compound	symmetry	system	functional	remark	surface energy per unit area [J m⁻²]
MgPd2	Pnma	(001) surface, 8.1 Å film	r²SCAN+SOC	-	1.50
Ti5In4Al (101) surface	P4/mmm	5.8 Å slab	PET-OMAD-S (machine-learned potential)	-	1.68
TiNi4Cu3 (100) surface	I4/mmm	9.1 Å slab	HSE	doubtful: it includes the strain energy of another functional's geometry	1.93
VNiGe	P21/m	(010) surface, 8.1 Å film	MACE-MPA-0 (machine-learned potential)	-	1.97
Hf4NbN5 (001) surface	I4/m	6.7 Å slab	HSE	doubtful: it includes the strain energy of another functional's geometry	1.55
Mg2ZrO4 (010) surface	C2/m	8.3 Å slab	GGA-PBEsol	-	1.48
CmCl3 (10-10) surface	P63/m	19.1 Å slab	HSE12	doubtful: it includes the strain energy of another functional's geometry	0.09
Cs2ZnSi (010) surface	Cmcm	19.4 Å slab	r²SCAN+SOC	doubtful: it includes the strain energy of another functional's geometry	0.39